Calculated properties

LDA predicts that Y4Fe4InGa (space group C2/m) has a mean density of states in a window of roughly ±0.4 eV centred on E_F of 0.959 states/eV per atom and an Y₂Fe₂In–Y₂Fe₂Ga mixing energy (Cmmm endmembers as reference) of 7.922 meV per atom.
MACE-MPA-0 (machine-learned potential) predicts that a neutral vacant rhodium site (VRh) in tetragonal NiRh (space group #141) (36-atom cell, Rh-rich growth conditions) has a defect formation energy of 1.7 eV.
r2SCAN+D3(BJ)+SOC gives D024 ZrPt3 (space group P63/mmc) a mean density of states in a window of roughly ±0.4 eV centred on E_F of 0.211 states/eV per atom.
DD-RSH-CAM gives a neutral Cl vacancy in vacancy-ordered double perovskite K2TiCl6 (space group Fm-3m) (36-atom cell) (remark: doubtful) a calculated largest E_g near the Fermi energy of 3.455 eV and a calculated occupied-unoccupied gap of 3.455 eV.
r²SCAN gives cobalt on the zirconium site (CoZr) in rock salt ZrC (sublattice concentration 1/16) a ΔE_sub of 6.0 eV.
GGA-PBEsol gives Mg2Si (space group P4/nmm) an E_f of -0.1 eV/atom. Experimentally, Mg2Si (cubic, Fm-3m) has a formation enthalpy of -63.59 kJ/mol.
rev-vdW-DF2 gives iodine on the tellurium site (ITe) (site 1 of 3) in monoclinic PdPt₃Te₈ (space group #12) (sublattice concentration 1/24) a mean density of states in a window of roughly ±0.4 eV centred on E_F of 0.418 states/eV per atom.
GGA-PBEsol gives the tetragonal Cu₂PtMn(100) surface (space group #139) (7.4 Å thick film) a net magnetization of 1.1 Bohr magnetons per atom.
EAM (force field) predicts that tetragonal CuPd₂Fe (space group #139) has a mean atomic volume of 13 Å3/atom.
r²SCAN gives lead on the gallium site (PbGa) in GaCr₂C MAX phase (sublattice concentration 1/8) a largest on-site spin moment of 2.062 μ_B.
r2SCAN+SOC gives HoCuAs2 (space group P4/nmm) a mean density of states in a window of roughly ±0.2 eV centred on E_F of 0.365 states/eV per atom, a largest on-site spin moment of 3.791 μ_B and a largest absolute orbital contribution to an atom's magnetic moment of 1.035 μ_B.
SOGGA predicts that a neutral F interstitial in Sn2PtSe6 (space group P-31m) (27-atom cell, from the pure elements) (remark: doubtful: it includes the strain energy of another functional's geometry) has a defect formation energy of -1.1 eV.